DFT results

- cubic ZrYBa₂O₆ in Fm3̄m: hybrid DFT (HSE06) calculated energy gap for one spin direction 6.04 eV
- triclinic C₁₅H₁₃NO₅ in P1: r2SCAN+rVV10 shifted to the HSE06 gap refractive index n at 23° from [100] (λ = 589 nm) 1.68, refractive index (589 nm, 54° from c) 1.82, refractive index (589 nm, 43° from c) 2.01
- orthorhombic GaMnYO₅ in Pbam: r2SCAN+U calculated smallest direct gap 2.31 eV
- orthorhombic GaPdNaO₄ in Imma: DFT (r2SCAN) modulus of the gallium nuclear quadrupole coupling e²Qq/h 23.1 MHz, highest Ga NQR frequency 13.2 MHz